Computed values

Task: estimate the DFT-r2SCAN result for orthorhombic PtMo (space group Amm2, No. 38).
Answer: Drude plasma energy ħΩ_p 3.58 eV, rms electron group velocity at E_F 3.17 ×10⁵ m/s, ρλ 13.6 ×10⁻¹⁶ Ω m², minimum plasma frequency 3.42 eV, ω_p,max 3.73 eV and product of bulk resistivity and mean free path (ρ_0λ) along the optimal axis 12.2 ×10⁻¹⁶ Ω m²

Task: estimate the DFT-r2SCAN result for Sr2Rh4IrSb3 (space group P-4m2).
Answer: Drude plasma energy ħΩ_p 2.80 eV, rms electron group velocity at E_F 3.48 ×10⁵ m/s, ρλ 24.0 ×10⁻¹⁶ Ω m², minimum plasma frequency 1.05 eV, ω_p,max 3.35 eV and product of bulk resistivity and mean free path (ρ_0λ) along the optimal axis 17.1 ×10⁻¹⁶ Ω m²

Task: estimate the DFT-r2SCAN result for cubic Al₂Ca₆NF (space group Fm3̄m, No. 225).
Answer: Drude plasma energy ħΩ_p 3.61 eV, rms electron group velocity at E_F 4.15 ×10⁵ m/s, ρλ 18.4 ×10⁻¹⁶ Ω m² and spin polarization of the current -18 %

Task: estimate the DFT-r2SCAN result for tetragonal Al₄ZnCo₃ (space group P4/mmm, No. 123).
Answer: Drude plasma energy ħΩ_p 3.73 eV, rms electron group velocity at E_F 5.50 ×10⁵ m/s, ρλ 20.1 ×10⁻¹⁶ Ω m², minimum plasma frequency 1.93 eV, ω_p,max 4.36 eV and product of bulk resistivity and mean free path (ρ_0λ) along the optimal axis 14.8 ×10⁻¹⁶ Ω m²

Q: What does DFT-r2SCAN give for orthorhombic LaBaSi₂ (space group Amm2, No. 38)?
A: The Drude plasma energy ħΩ_p is 2.07 eV, the rms electron group velocity at E_F is 3.19 ×10⁵ m/s, the ρλ is 40.9 ×10⁻¹⁶ Ω m², the minimum plasma frequency is 1.32 eV, the ω_p,max is 2.86 eV and the product of bulk resistivity and mean free path (ρ_0λ) along the optimal axis is 23.0 ×10⁻¹⁶ Ω m².

Q: What does r²SCAN+rVV10 give for monoclinic CrMnS₄ (space group P2/m, No. 10)?
A: The Drude plasma energy ħΩ_p is 2.18 eV, the rms electron group velocity at E_F is 3.06 ×10⁵ m/s, the ρλ is 33.4 ×10⁻¹⁶ Ω m², the minimum plasma frequency is 1.61 eV, the ω_p,max is 2.65 eV and the product of bulk resistivity and mean free path (ρ_0λ) along the optimal axis is 22.3 ×10⁻¹⁶ Ω m².

Q: What does DFT-r2SCAN give for Ba2RhRuO6 (space group C2/m)?
A: The Drude plasma energy ħΩ_p is 0.99 eV, the rms electron group velocity at E_F is 2.44 ×10⁵ m/s, the ρλ is 140 ×10⁻¹⁶ Ω m², the minimum plasma frequency is 0.66 eV, the ω_p,max is 1.13 eV and the product of bulk resistivity and mean free path (ρ_0λ) along the optimal axis is 117 ×10⁻¹⁶ Ω m².

Task: estimate the DFT-r2SCAN result for tetragonal SnGa₂Zr₅ (space group I4/mcm, No. 140).
Answer: Drude plasma energy ħΩ_p 2.16 eV, rms electron group velocity at E_F 2.35 ×10⁵ m/s, ρλ 28.8 ×10⁻¹⁶ Ω m², minimum plasma frequency 2.12 eV, ω_p,max 2.22 eV and product of bulk resistivity and mean free path (ρ_0λ) along the optimal axis 27.2 ×10⁻¹⁶ Ω m²

Task: estimate the DFT-r2SCAN result for monoclinic TiCu₂Te₃ (space group C2/m, No. 12).
Answer: Drude plasma energy ħΩ_p 0.27 eV, rms electron group velocity at E_F 1.73 ×10⁵ m/s, minimum plasma frequency 0.14 eV, ω_p,max 0.41 eV and product of bulk resistivity and mean free path (ρ_0λ) along the optimal axis 679 ×10⁻¹⁶ Ω m²

Q: What does DFT-r2SCAN give for ZrCo2Ni4 (space group I4/mmm)?
A: The Drude plasma energy ħΩ_p is 3.83 eV, the rms electron group velocity at E_F is 2.83 ×10⁵ m/s, the ρλ is 11.2 ×10⁻¹⁶ Ω m², the minimum plasma frequency is 3.81 eV, the ω_p,max is 3.88 eV and the product of bulk resistivity and mean free path (ρ_0λ) along the optimal axis is 9.74 ×10⁻¹⁶ Ω m².

Q: What does DFT-r2SCAN give for hexagonal BiNi₂Te (space group P6̄m2, No. 187)?
A: The Drude plasma energy ħΩ_p is 5.01 eV, the rms electron group velocity at E_F is 5.30 ×10⁵ m/s, the ρλ is 11.3 ×10⁻¹⁶ Ω m², the minimum plasma frequency is 4.49 eV, the ω_p,max is 5.25 eV and the product of bulk resistivity and mean free path (ρ_0λ) along the optimal axis is 10.7 ×10⁻¹⁶ Ω m².

Q: What does DFT-r2SCAN give for orthorhombic AuSrGe (space group Pmmm, No. 47)?
A: The Drude plasma energy ħΩ_p is 4.13 eV, the rms electron group velocity at E_F is 6.11 ×10⁵ m/s, the ρλ is 19.3 ×10⁻¹⁶ Ω m², the minimum plasma frequency is 3.28 eV, the ω_p,max is 4.59 eV and the product of bulk resistivity and mean free path (ρ_0λ) along the optimal axis is 16.7 ×10⁻¹⁶ Ω m².